First-principles data

With r²SCAN, we obtain for La2IrCu [P4/mmm, tetragonal] an imaginary part of the interband dielectric function at 0.5 eV of 48, an imaginary part of the interband dielectric function at 0.75 eV of 44, an imaginary part of the interband dielectric function at 1 eV of 22, an imaginary part of the interband dielectric function at 1.25 eV of 16, an imaginary part of the interband dielectric function at 1.5 eV of 12 and an imaginary part of the interband dielectric function at 2 eV of 20.
With r²SCAN, we obtain for HfIrGa [Pnma] an imaginary part of the interband dielectric function at 0.5 eV of 47, an imaginary part of the interband dielectric function at 0.75 eV of 41, an imaginary part of the interband dielectric function at 1 eV of 38, an imaginary part of the interband dielectric function at 1.25 eV of 33, an imaginary part of the interband dielectric function at 1.5 eV of 23 and an imaginary part of the interband dielectric function at 2 eV of 16.
With r²SCAN, we obtain for Ni2ZnGa [P4/mmm, tetragonal] an imaginary part of the interband dielectric function at 0.5 eV of 27, an imaginary part of the interband dielectric function at 0.75 eV of 8.9, an imaginary part of the interband dielectric function at 1 eV of 7.9, an imaginary part of the interband dielectric function at 1.25 eV of 9.7, an imaginary part of the interband dielectric function at 1.5 eV of 12 and an imaginary part of the interband dielectric function at 2 eV of 9.9.
Calculations on Y2C2F [C2/c] with r²SCAN yield an imaginary part of the interband dielectric function at 3 eV of 5.5 and an imaginary part of the interband dielectric function at 5 eV of 5.2.
With r²SCAN, we obtain for Pt3Ag7 [Amm2, orthorhombic] an imaginary part of the interband dielectric function at 0.5 eV of 73, an imaginary part of the interband dielectric function at 0.75 eV of 43, an imaginary part of the interband dielectric function at 1 eV of 40, an imaginary part of the interband dielectric function at 1.25 eV of 27, an imaginary part of the interband dielectric function at 1.5 eV of 20 and an imaginary part of the interband dielectric function at 2 eV of 17.
Calculations on HfTaV2Ge2 [P4mm] with r²SCAN yield an imaginary part of the interband dielectric function at 3 eV of 18 and an imaginary part of the interband dielectric function at 5 eV of 9.2.
Calculations on Zr6Pd16Al7 [Fm-3m, cubic] with r²SCAN yield an imaginary part of the interband dielectric function at 3 eV of 12 and an imaginary part of the interband dielectric function at 5 eV of 6.3.
With r²SCAN, we obtain for YCu [Cmcm] an imaginary part of the interband dielectric function at 3 eV of 6.1 and an imaginary part of the interband dielectric function at 5 eV of 5.0.
Calculations on HfNb2Pd5Pt4 [I4/mmm, tetragonal] with r²SCAN yield an imaginary part of the interband dielectric function at 0.5 eV of 15, an imaginary part of the interband dielectric function at 0.75 eV of 14, an imaginary part of the interband dielectric function at 1 eV of 22, an imaginary part of the interband dielectric function at 1.25 eV of 31, an imaginary part of the interband dielectric function at 1.5 eV of 27 and an imaginary part of the interband dielectric function at 2 eV of 23.
Calculations on TaW3 [Cmmm] with r²SCAN yield an imaginary part of the interband dielectric function at 3 eV of 19 and an imaginary part of the interband dielectric function at 5 eV of 20.
Calculations on SrCu2Al9 [I4_1/amd, tetragonal] with r²SCAN yield an imaginary part of the interband dielectric function at 0.5 eV of 192, an imaginary part of the interband dielectric function at 0.75 eV of 124, an imaginary part of the interband dielectric function at 1 eV of 81, an imaginary part of the interband dielectric function at 1.25 eV of 62, an imaginary part of the interband dielectric function at 1.5 eV of 46 and an imaginary part of the interband dielectric function at 2 eV of 25.
Calculations on Y2Ag2Au [I4/mmm, tetragonal] with r²SCAN yield an imaginary part of the interband dielectric function at 0.5 eV of 30, an imaginary part of the interband dielectric function at 0.75 eV of 47, an imaginary part of the interband dielectric function at 1 eV of 16, an imaginary part of the interband dielectric function at 1.25 eV of 14, an imaginary part of the interband dielectric function at 1.5 eV of 15 and an imaginary part of the interband dielectric function at 2 eV of 14.